First-principles data

formula, method, remark, energy of the segregated solute minus that at its most stable site in bulk Al [eV]
intergranular diffusion of Si along the Σ5 (001) twist grain boundary of fcc Al, DFT-r2SCAN, this method missed its lab check, -0.27